Calculated properties

V5Ge3 (I4/mcm), (111) surface by DFT (r2SCAN) -> surface energy 1.92 J/m²
Th3Au (Cmcm), (041) face by r2SCAN+rVV10 -> surface energy 1.41 J/m²
YCrGeO5 (Pbam), (110) face by r2SCAN+U -> surface energy 1.68 J/m²
AgGaSeS (Cc), (110) face by r2SCAN+rVV10 -> surface energy 0.53 J/m²
barium tetratitanate (Pmmn), (012) face by DFT (r2SCAN) -> surface energy 0.82 J/m²
Ba3Hf2O7 (I4/mmm), (001) surface by DFT (r2SCAN) -> surface energy 0.57 J/m²
ScInTe2 (R-3m), (0001) surface by DFT (r2SCAN) -> surface energy 0.14 J/m²
MgAl2SiN4 (Pmn21), (110) surface by DFT (r2SCAN) -> surface energy 2.14 J/m²
TmMg3Au2 (P-62m), (11-21) surface by DFT (r2SCAN) -> surface energy 1.10 J/m²
Rb4P2Se9 (C2/c), (001) face by r2SCAN+rVV10 -> surface energy 0.28 J/m²
diboron tetrafluoride (P2_1/c), (11-1) face by r2SCAN+rVV10 -> surface energy 0.14 J/m²
aluminum chloride (C2/m), (001) face by r2SCAN+rVV10 -> surface energy 0.10 J/m²
K3AuTe (Cmcm), (010) face by DFT (r2SCAN) -> surface energy 0.24 J/m²
Ga2GeSe (I-42d), (102) face by DFT (r2SCAN) -> surface energy 0.68 J/m²
Hf2NiGa3 (R-3m), (11-23) surface by DFT (r2SCAN) -> surface energy 1.74 J/m²
Ag4Se5S (Pmmn), (111) face by DFT (r2SCAN) (remark: perhaps lowered by a distortion) -> surface energy 0.27 J/m²